Calculated properties

Au4Cu2ZrPbTe8 (space group Amm2) | GAM (remark: doubtful: it includes the strain energy of another functional's geometry) | E$_f$ 0.00 eV atom⁻¹
tetragonal VNi$_6$In (space group P4/mmm), neutral interstitial N atom (N$_{\mathrm{i}}$), pure-element reservoirs, 32-atom supercell | r2SCAN | E$_{form}$ 0.35 eV
orthorhombic Ag$_2$SiS$_3$ (space group Cmc2$_1$) | HSE12s | conduction-band effective mass 0.25 m₀
monoclinic MgCd$_2$Te$_3$ (space group Cc), (010) surface plane, 20.6 Å thick | PBEsol | valence band maximum below the vacuum level 5.41 eV
La2PdO2 (space group I4/mmm), (100) surface, 3.9 Å film | r2SCAN | calculated minimum vertical band gap 1.619 eV
cubic Cr$_2$Al$_3$ (space group P4$_1$32) | r2SCAN-L | average DOS within approximately ±0.4 eV of the Fermi level 0.771 states/eV per atom
orthorhombic Cd$_6$ZnS$_7$ (space group F222), Hg on the Cd site (Hg$_{\mathrm{Cd}}$) (site 1 of 3), 1 out of 12 | rev-vdW-DF2 | calculated largest E$_g$ near the Fermi energy 0.808 eV | calculated highest occupied to lowest unoccupied eigenvalue gap 0.808 eV
NbV3Mo2Al2 (space group C2) | PET-OMAD-S (machine-learned potential) | B$_0$ 173 GPa
ScZrTaO6 (space group P42nm), (100) surface, 9.6 Å film | HISS+SOC (remark: doubtful: it includes the strain energy of another functional's geometry) | surface energy σ 1.33 J/m^2
Li4MoO5 (space group P-1) | r2SCAN | a-axis length 5.045 angstrom | lattice constant b 5.107 angstrom | c lattice constant 7.657 angstrom
rhombohedral Au$_3$AgSn$_3$ (space group R$\bar{3}$) | HSE06 (remark: doubtful: it includes the strain energy of another functional's geometry) | E$_f$ -0.05 eV atom⁻¹
BaNiGe2 (space group R-3m), (10-10) surface, 11.7 Å film | PBEsol | E$_{vac}$ − E$_F$ 3.40 eV
tetragonal ZnNi$_2$Se$_4$ (space group I4$_1$/amd), neutral interstitial Zn (Zn$_{\mathrm{i}}$), simulation box of 28 atoms | HSE06 (remark: doubtful: a label or description may not fit the structure that was computed) | average DOS within approximately ±0.4 eV of the Fermi level 0.456 states/eV per atom
trigonal Pd$_2$In$_3$ (space group P$\bar{3}$m1), Mn on the Pd site (Mn$_{\mathrm{Pd}}$), 1 out of 12 | BEEF-vdW (remark: doubtful) | average DOS within approximately ±0.4 eV of the Fermi level 0.370 states/eV per atom | DOS spin polarization near E$_F$ -10.49 %
B3 aluminum arsenide, Ni on the Al site (Ni$_{\mathrm{Al}}$), 1 out of 16 | HSE06 | calculated largest E$_g$ near the Fermi energy 0.799 eV | calculated highest occupied to lowest unoccupied eigenvalue gap 0.752 eV | total magnetic moment per cell 3 μB | largest atomic spin magnetic moment 1.436 μB [lab value: undoped AlAs (F-43m): band gap = 2.16 eV (approximate)]
monoclinic ScAg$_8$Zn$_2$ (space group C2/m) | PET-OMAD-S (machine-learned potential) (remark: without LO-TO splitting) | top zone-centre optical mode 236 cm⁻¹
monoclinic ZrTi$_3$MoC$_4$ (space group Cm) | MACE-MPA-0 (machine-learned potential) | shear modulus (VRH average) 141.2 GPa | Hill Young's modulus E$_H$ 349.4 GPa | highest Γ-point phonon frequency of the simulation cell 693.9 cm⁻¹ | ΔE$_{mix}$ vs. I4/m Ti$_4$MoC$_4$ and I4/m Zr$_4$MoC$_4$ 39.85 meV per atom | Poisson's ratio (Voigt–Reuss–Hill average) 0.237 | longitudinal sound velocity v$_l$ (polycrystalline) 8.345 km/s
VCr$_4$Al, (101)-oriented film, t ≈ 8 Å, outermost Cr atoms replaced with Fe | PBEsol | average distance from each atom to its closest neighbor 2.388 angstrom | height difference Δz between the highest and lowest atoms 6.921 angstrom | substituent–host nearest-neighbor distance in the film 2.246 angstrom
trigonal CuZnAs (space group P$\bar{3}$m1), (0001) surface plane, 21.6 Å thick | HSE06 (remark: doubtful: it includes the strain energy of another functional's geometry) | surface energy σ 0.65 J/m^2
CePd2In (space group No. 194), (10-10) surface, 4.0 Å thin film | PBEsol | average DOS within approximately ±0.2 eV of the Fermi level 3.002 states/eV per atom | DOS spin polarization near E$_F$ 73.70 % | largest atomic spin magnetic moment 0.884 μB
hexagonal Ag$_3$Cu (space group P$\bar{6}$m2), (11$\bar{2}$0) surface plane, 5.6 Å thick | r2SCAN | average distance from each atom to its closest neighbor 2.602 angstrom | slab thickness between the outermost nuclei 4.188 angstrom | separation of the closest pair of atoms 2.424 angstrom
rock-salt SnSe (space group Fm-3m), neutral Li interstitial, 32-atom cell, Sn-rich | r2SCAN (remark: doubtful) | E$_{form}$ -0.55 eV
orthorhombic Ca$_2$Ir$_2$Ni (space group Immm), (100) surface plane, 10.8 Å thick | WC (remark: doubtful) | average DOS within approximately ±0.2 eV of the Fermi level 0.807 states/eV per atom
B2 VRu (space group Pm$\bar{3}$m) | mBEEF | average DOS within approximately ±0.4 eV of the Fermi level 1.516 states/eV per atom